rev-vdW-DF2//r2SCAN+rVV10 predicts that the reaction H* + H* → H2(g) (recombinative desorption) at two neighbouring top atoms (B-H and Ga-H) on H-covered GaN(0001) (H on three top atoms in four, 1.05 nm² cell) (remark: r2SCAN+rVV10 missed its lab check on barriers) has an activation barrier of 1.83 eV and a reverse barrier (from the adsorbed products) of 0.47 eV.